Ru on the Co site at the Σ11 (113)[1-10] symmetric tilt grain boundary of fluorite-structured CoSi2, solute coverage of 2.13 nm⁻² / PBEsol + Landauer transport (remark: the same calculation in r2SCAN missed its lab check on pure metals' clean boundaries; may not be converged) / ΔRA relative to the clean boundary: -0.31 fΩ m² / area-normalized resistance: 1.56 fΩ m² / R̄: 55.9 % / G/A (Landauer): 0.3573 ×10¹⁵ S/m²